[PBEsol+DMFT] GeMn3 in P63/mmc: highest long-lived on-site d-electron moment in the paramagnetic (PM) phase = 1.544 Bohr magnetons, maximum instantaneous local moment of a d shell = 2.428 Bohr magnetons
[PBEsol+DMFT] AsI6MnTl in P312, neutral I vacancy (V_I), periodic cell with 27 atoms: highest long-lived on-site d-electron moment in the paramagnetic (PM) phase = 4.862 Bohr magnetons, maximum instantaneous local moment of a d shell = 4.876 Bohr magnetons
[PBEsol+DMFT] Cr2La3N6 in I4/mmm, (101)-oriented surface, 11.2 Å thick layer: highest long-lived on-site d-electron moment in the paramagnetic (PM) phase = 1.103 Bohr magnetons, maximum instantaneous local moment of a d shell = 2.107 Bohr magnetons, quasiparticle mass renormalisation = 1.776
[PBEsol+DMFT] Fe4MnNiPt4 in P4mm, Au atom occupying a Pt lattice site (Au_Pt) (site 3 of 4), 25% Au substitution (remark: not the ground state): highest long-lived on-site d-electron moment in the paramagnetic (PM) phase = 3.714 Bohr magnetons, maximum instantaneous local moment of a d shell = 3.844 Bohr magnetons